{"compound": "Ag₄MnCl₆F", "space_group": "F-43m", "method": "r2SCAN+U+rVV10", "Ag 4d partial density of states at the Fermi level per eV per Ag atom": 0.35, "Mn 3d partial density of states at the Fermi level per eV per Mn atom": 0.66, "Cl 3p partial density of states at the Fermi level per eV per Cl atom": 0.39, "F 2p partial density of states at the Fermi level per eV per F atom": 0.049}
{"compound": "Lu₂Pd₂Pb", "space_group": "P4/mbm", "method": "r2SCAN", "Lu 5d partial density of states at the Fermi level per eV per Lu atom": 0.67, "Lu 4f partial density of states at the Fermi level per eV per Lu atom": 0.002, "Pd 4d partial density of states at the Fermi level per eV per Pd atom": 0.14, "Pb 6s partial density of states at the Fermi level per eV per Pb atom": 0.038, "Pb 6p partial density of states at the Fermi level per eV per Pb atom": 0.43}
{"compound": "Zr2IrGa2", "space_group": "P4/mbm", "method": "r2SCAN", "Zr 4d partial density of states at the Fermi level per eV per Zr atom": 0.79, "Ir 5d partial density of states at the Fermi level per eV per Ir atom": 0.54, "Ga 4s partial density of states at the Fermi level per eV per Ga atom": 0.018, "Ga 4p partial density of states at the Fermi level per eV per Ga atom": 0.16}
{"compound": "LaRu₄P₄", "space_group": "P4/mmm", "method": "r2SCAN", "La 5d partial density of states at the Fermi level per eV per La atom": 0.62, "La 4f partial density of states at the Fermi level per eV per La atom": 0.12, "Ru 4d partial density of states at the Fermi level per eV per Ru atom": 0.46, "P 3p partial density of states at the Fermi level per eV per P atom": 0.17}
{"compound": "Sr₅Ca₃MnFe₇O₂₄", "space_group": "Cm", "method": "r2SCAN+U", "Sr 4d partial density of states at the Fermi level per eV per Sr atom": 0.003, "Ca 3d partial density of states at the Fermi level per eV per Ca atom": 0.003, "Mn 3d partial density of states at the Fermi level per eV per Mn atom": 0.051, "Fe 3d partial density of states at the Fermi level per eV per Fe atom": 0.10, "O 2p partial density of states at the Fermi level per eV per O atom": 0.12}
{"compound": "Rb₂Zn₂F₇", "space_group": "Cmmm", "method": "r2SCAN", "Zn 3d partial density of states at the Fermi level per eV per Zn atom": 0.18, "F 2p partial density of states at the Fermi level per eV per F atom": 0.12}
{"compound": "La₄Co₂Ni", "space_group": "I-42d", "method": "r2SCAN", "La 5d partial density of states at the Fermi level per eV per La atom": 0.32, "La 4f partial density of states at the Fermi level per eV per La atom": 0.041, "Co 3d partial density of states at the Fermi level per eV per Co atom": 0.19, "Ni 3d partial density of states at the Fermi level per eV per Ni atom": 0.12}
{"compound": "Sr₄Au₃In", "space_group": "Pmm2", "method": "r2SCAN", "Sr 4d partial density of states at the Fermi level per eV per Sr atom": 0.62, "Au 5d partial density of states at the Fermi level per eV per Au atom": 0.038, "In 5s partial density of states at the Fermi level per eV per In atom": 0.023, "In 5p partial density of states at the Fermi level per eV per In atom": 1.01}
{"compound": "CsYInTe3", "space_group": "P21/m", "method": "r2SCAN+rVV10", "Y 4d partial density of states at the Fermi level per eV per Y atom": 0.079, "In 5s partial density of states at the Fermi level per eV per In atom": 0.28, "In 5p partial density of states at the Fermi level per eV per In atom": 0.30, "Te 5s partial density of states at the Fermi level per eV per Te atom": 0.003, "Te 5p partial density of states at the Fermi level per eV per Te atom": 0.50}
{"compound": "Hg2ReF6", "space_group": "Cmmm", "method": "r2SCAN+rVV10", "Hg 5d partial density of states at the Fermi level per eV per Hg atom": 0.003, "Re 5d partial density of states at the Fermi level per eV per Re atom": 0.70, "F 2p partial density of states at the Fermi level per eV per F atom": 0.070}
{"compound": "LaRh₄Zn₈", "space_group": "I4/mmm", "method": "r2SCAN", "La 5d partial density of states at the Fermi level per eV per La atom": 0.87, "La 4f partial density of states at the Fermi level per eV per La atom": 0.048, "Rh 4d partial density of states at the Fermi level per eV per Rh atom": 0.45, "Zn 3d partial density of states at the Fermi level per eV per Zn atom": 0.011}
{"compound": "TiRh₄Zn₂Ge", "space_group": "P4/mmm", "method": "r2SCAN", "Ti 3d partial density of states at the Fermi level per eV per Ti atom": 0.45, "Rh 4d partial density of states at the Fermi level per eV per Rh atom": 0.28, "Zn 3d partial density of states at the Fermi level per eV per Zn atom": 0.005, "Ge 4s partial density of states at the Fermi level per eV per Ge atom": 0.018, "Ge 4p partial density of states at the Fermi level per eV per Ge atom": 0.19}
{"compound": "LaNi2Al10", "space_group": "Cmcm", "method": "r2SCAN", "La 5d partial density of states at the Fermi level per eV per La atom": 0.76, "La 4f partial density of states at the Fermi level per eV per La atom": 0.22, "Ni 3d partial density of states at the Fermi level per eV per Ni atom": 0.54, "Al 3p partial density of states at the Fermi level per eV per Al atom": 0.25}
{"compound": "YPd8Au2", "space_group": "C2/m", "method": "r2SCAN", "Y 4d partial density of states at the Fermi level per eV per Y atom": 0.13, "Pd 4d partial density of states at the Fermi level per eV per Pd atom": 0.72, "Au 5d partial density of states at the Fermi level per eV per Au atom": 0.18}
{"compound": "IrS₂", "space_group": "C2/m", "method": "r2SCAN", "Ir 5d partial density of states at the Fermi level per eV per Ir atom": 0.33, "S 3p partial density of states at the Fermi level per eV per S atom": 0.31}
{"compound": "LaRu₂GeAs", "space_group": "I4mm", "method": "r2SCAN", "La 5d partial density of states at the Fermi level per eV per La atom": 0.65, "La 4f partial density of states at the Fermi level per eV per La atom": 0.086, "Ru 4d partial density of states at the Fermi level per eV per Ru atom": 0.49, "Ge 4s partial density of states at the Fermi level per eV per Ge atom": 0.032, "Ge 4p partial density of states at the Fermi level per eV per Ge atom": 0.17, "As 4s partial density of states at the Fermi level per eV per As atom": 0.023}
{"compound": "Zr₃WMn₈", "space_group": "P1", "method": "r2SCAN", "Zr 4d partial density of states at the Fermi level per eV per Zr atom": 0.77, "W 5d partial density of states at the Fermi level per eV per W atom": 0.78, "Mn 3d partial density of states at the Fermi level per eV per Mn atom": 0.44}
{"compound": "Ce4Ni6Al23", "space_group": "C2/m", "method": "r2SCAN", "Ce 5d partial density of states at the Fermi level per eV per Ce atom": 0.36, "Ce 4f partial density of states at the Fermi level per eV per Ce atom": 1.65, "Ni 3d partial density of states at the Fermi level per eV per Ni atom": 0.19, "Al 3p partial density of states at the Fermi level per eV per Al atom": 0.16}
{"compound": "Mg₂Pd₈Sb", "space_group": "C2/m", "method": "r2SCAN", "Pd 4d partial density of states at the Fermi level per eV per Pd atom": 0.28, "Sb 5s partial density of states at the Fermi level per eV per Sb atom": 0.11, "Sb 5p partial density of states at the Fermi level per eV per Sb atom": 0.46}
{"compound": "Ba₂Mg₁₆Al", "space_group": "R3m", "method": "r2SCAN", "Ba 5d partial density of states at the Fermi level per eV per Ba atom": 1.16, "Al 3p partial density of states at the Fermi level per eV per Al atom": 0.57}
{"compound": "Sc₁₁Zn₄Al₉", "space_group": "Cmmm", "method": "r2SCAN", "Sc 3d partial density of states at the Fermi level per eV per Sc atom": 0.80, "Zn 3d partial density of states at the Fermi level per eV per Zn atom": 0.018, "Al 3p partial density of states at the Fermi level per eV per Al atom": 0.17}
{"compound": "Nd3Ag4Sn4", "space_group": "Immm", "method": "r2SCAN", "Nd 5d partial density of states at the Fermi level per eV per Nd atom": 0.37, "Ag 4d partial density of states at the Fermi level per eV per Ag atom": 0.038, "Sn 5s partial density of states at the Fermi level per eV per Sn atom": 0.012, "Sn 5p partial density of states at the Fermi level per eV per Sn atom": 0.19}
{"compound": "MgScNb₂N₄", "space_group": "P2/m", "method": "r2SCAN", "Sc 3d partial density of states at the Fermi level per eV per Sc atom": 0.22, "Nb 4d partial density of states at the Fermi level per eV per Nb atom": 1.06, "N 2p partial density of states at the Fermi level per eV per N atom": 0.16}
{"compound": "Ca₄Ag₃Au", "space_group": "Pmm2", "method": "r2SCAN", "Ca 3d partial density of states at the Fermi level per eV per Ca atom": 0.57, "Ag 4d partial density of states at the Fermi level per eV per Ag atom": 0.029, "Au 5d partial density of states at the Fermi level per eV per Au atom": 0.042}
{"compound": "shandite-type Rh₃Pb₂S₂", "method": "r2SCAN", "Rh 4d partial density of states at the Fermi level per eV per Rh atom": 0.73, "Pb 6s partial density of states at the Fermi level per eV per Pb atom": 0.17, "Pb 6p partial density of states at the Fermi level per eV per Pb atom": 0.14, "S 3p partial density of states at the Fermi level per eV per S atom": 0.27}
{"compound": "Cd₂OSe", "space_group": "Cmc2₁", "method": "r2SCAN", "Cd 4d partial density of states at the Fermi level per eV per Cd atom": 0.001, "O 2p partial density of states at the Fermi level per eV per O atom": 0.001, "Se 4p partial density of states at the Fermi level per eV per Se atom": 0.026}
{"compound": "MgAg₆Sn₂", "space_group": "P4₂/mnm", "method": "r2SCAN", "Ag 4d partial density of states at the Fermi level per eV per Ag atom": 0.047, "Sn 5s partial density of states at the Fermi level per eV per Sn atom": 0.076, "Sn 5p partial density of states at the Fermi level per eV per Sn atom": 0.53}
{"compound": "Ti₂Ni₂IrCuAl₂", "space_group": "P-4m2", "method": "r2SCAN", "Ti 3d partial density of states at the Fermi level per eV per Ti atom": 0.80, "Ni 3d partial density of states at the Fermi level per eV per Ni atom": 0.78, "Ir 5d partial density of states at the Fermi level per eV per Ir atom": 0.59, "Cu 3d partial density of states at the Fermi level per eV per Cu atom": 0.10, "Al 3p partial density of states at the Fermi level per eV per Al atom": 0.24}
{"compound": "Ti₂Co₂Ni", "space_group": "Cmcm", "method": "r2SCAN", "Ti 3d partial density of states at the Fermi level per eV per Ti atom": 0.61, "Co 3d partial density of states at the Fermi level per eV per Co atom": 0.36, "Ni 3d partial density of states at the Fermi level per eV per Ni atom": 0.39}
{"compound": "Ba5Pd2Bi", "space_group": "I4/mcm", "method": "r2SCAN", "Ba 5d partial density of states at the Fermi level per eV per Ba atom": 0.91, "Pd 4d partial density of states at the Fermi level per eV per Pd atom": 0.12, "Bi 6s partial density of states at the Fermi level per eV per Bi atom": 0.026, "Bi 6p partial density of states at the Fermi level per eV per Bi atom": 0.33}
{"compound": "VPtGa", "space_group": "Cmmm", "method": "r2SCAN", "V 3d partial density of states at the Fermi level per eV per V atom": 0.68, "Pt 5d partial density of states at the Fermi level per eV per Pt atom": 0.28, "Ga 4s partial density of states at the Fermi level per eV per Ga atom": 0.021, "Ga 4p partial density of states at the Fermi level per eV per Ga atom": 0.19}
{"compound": "YVMnSi2", "space_group": "I-4m2", "method": "r2SCAN", "Y 4d partial density of states at the Fermi level per eV per Y atom": 0.32, "V 3d partial density of states at the Fermi level per eV per V atom": 1.30, "Mn 3d partial density of states at the Fermi level per eV per Mn atom": 0.40, "Si 3p partial density of states at the Fermi level per eV per Si atom": 0.14}